DFT results

Calculations on a free-standing (111) film of 5 cation layers cut from polar orthorhombic (Pca21) ZrO2 (polar axis c, bare) with r²SCAN+rVV10 (remark: not checked against measurements) yield a distance between cation planes 1 and 2, counting from the positively polarised side of 2.948 Å, a distance between cation planes 2 and 3, counting from the positively polarised side of 2.988 Å, a distance between cation planes 3 and 4, counting from the positively polarised side of 2.982 Å and a distance between cation planes 4 and 5, counting from the positively polarised side of 2.967 Å.
With r²SCAN+rVV10, we obtain for a free-standing (110) slab of monoclinic (P21/c) HfO2 with 8 cation layers (without adsorbed species) (remark: not checked against measurements) a distance between cation planes 1 and 2, counting inward from the surface (average of top and bottom faces) of 1.256 Å, a distance between cation planes 2 and 3, counting inward from the surface (average of top and bottom faces) of 2.255 Å, a distance between cation planes 3 and 4, counting inward from the surface (average of top and bottom faces) of 1.426 Å and a distance between cation planes 4 and 5, counting inward from the surface (average of top and bottom faces) of 2.163 Å.
With r²SCAN+rVV10, we obtain for a Pbcn Hf0.5Zr0.5O2 (111) slab in vacuum (5 cation layers) (indexed using lattice parameters 4.9, 5.7 and 5.2 Å, alternating planes of hafnium and zirconium, uptake of 4 H2O per 48 Å² cell on each face) (remark: not checked against measurements; some molecules are loosely bound and turn easily; sensitive to the arrangement of H) a cation interlayer distance d_1,2, counted from the higher-vacuum-level face of 3.039 Å, a cation interlayer distance d_2,3, counted from the higher-vacuum-level face of 3.039 Å, a cation interlayer distance d_3,4, counted from the higher-vacuum-level face of 3.035 Å and a cation interlayer distance d_4,5, counted from the higher-vacuum-level face of 3.037 Å.